DFT results

According to r2SCAN+rVV10, the reaction Si-H + H2S → Si-SH + H2 of one molecule with one Si-H bond in amorphous H$_{12}$Si$_{108}$ (a-Si:H, 10 at.% H) (scissile Si–H bond of 1.49 Å, picked for low TS energy, attacked Si bound to 1 H and 3 Si, leaving H bound to 1 Si) (remark: a learned potential made the glass; other bonds change too; some cells of the glass have a lower form) has a change in zero-point energy from the isolated gas molecule and empty glass to the transition state of -0.04 eV.
At the r2SCAN+rVV10 level, the reaction O-AlEt2* + O3 → O-AlEt(CH2CH2-OOOH)* (oxidant's insertion; following O-H* + AlEt3 → O-AlEt2* + C2H6; the grafted Al is bonded to one O and one OH of the surface) on low-cristobalite SiO$_2$(101) with 4.9 single silanol groups per square nanometre (1.63 nm² supercell) shows a zero-point energy correction to the transition-state energy relative to the separated reactants of -0.11 eV and a ZPE contribution to the overall reaction energy, from the separated reactants to the product of 0.14 eV.
At the r2SCAN+rVV10 level, the reaction W-O + H2S → W-SH + H-O of one molecule with one W-O bond in WO$_3$ with an amorphous structure (at one 1.7 Å bond picked for a low transition state, with the attacked W bonded to 4 O, and the leaving O to 1 W) (remark: a learned potential made the glass; other bonds change too; its cells are open ones, with large voids; the attacked bond doesn't fully break) shows a change in zero-point energy from the isolated gas molecule and empty glass to the transition state of 0.01 eV and a ZPE(products) − ZPE(free reactant molecule) − ZPE(empty glass) of 0.14 eV.
At the r2SCAN+rVV10 level, the ligand transfer F* + SiBr4 → Br* + SiFBr3, which hands Br to a top In atom (originally bonded to 3 O and 3 F) on F-terminated bixbyite In$_2$O$_3$(111) (3.4 F nm⁻²) (1.78 nm² supercell) shows a zero-point energy correction to the transition-state energy, relative to the separated reactants of 0.01 eV and a change in zero-point energy from the separated reactants to the separated products of 0.02 eV.
At the r2SCAN+rVV10 level, the etch step (*N)2(*NH)Si(NH2) + HF(g) + NH3(g) → (*N)2(*NH)SiF + NH3(g) + NH3(g) (HF replacing NH2, with NH3 as the proton's relay) on a-Si$_3$N$_4$ with 4.3 NH$_2$/nm² and 4.3 NH/nm² (reaction site: Si, initial bonds to N: 1.71, 1.71, 1.81 and 1.85 Å, bond broken: 1.71 Å, cell area: 1.16 nm²) (remark: one patch of a glass that a learned potential made; one site of one small amorphous model; the surface is metastable, as it has a lower form) shows a ZPE correction to the transition-state energy relative to the separated reactants of 0.22 eV.
At the r2SCAN+rVV10 level, the etch step (*Si)2(*SiH)Si(NH2) + HCl(g) → (*Si)2(*SiH)SiCl + NH3(g) (HCl replacing NH2) on Si(100)-(2×1), with one NH2 and one H on each dimer, and every NH2 on the same side of the row (1.18 nm² cell) (remark: the saddle covers only a later part of the step) shows a ZPE correction to the transition-state energy relative to the separated reactants of 0.15 eV.